Calculated properties

Pb7Se2Te5 (#2), tin replacing lead (SnPb) (site 1 of 4), 1 in every 14 substituted by DFT-r2SCAN => substitution energy 0.54 eV